Computed values

## NdPt2B (P6_222, No. 180)
r²SCAN results
theoretical density: 13.19 g cm⁻³
formation energy ΔE_cp relative to the most competing phases: -62 meV/atom
DOS at the Fermi level: 0.25 per eV per atom

## Lu3Fe7Co2 (R-3m, No. 166)
r²SCAN results
theoretical density: 9.62 g cm⁻³
formation energy ΔE_cp relative to the most competing phases: 44 meV/atom
atomization energy per atom: 4.69 eV/atom
DOS at the Fermi level: 0.52 per eV per atom

## alpha-aluminum, spin polarisation off
r²SCAN results
theoretical density: 2.82 g cm⁻³
atomization energy per atom: 3.59 eV/atom
DOS at the Fermi level: 0.372 per eV per atom
experimental value: Al (cubic, Fm-3m): density = 2.7 g/cm³ (293 K); Al (fcc, Fm-3m): cohesive energy = 324 kJ/mol (0 K)

## PbMg3V16O36 (I4)
r2SCAN+U results
theoretical density: 4.22 g cm⁻³
formation energy ΔE_cp relative to the most competing phases: 57 meV/atom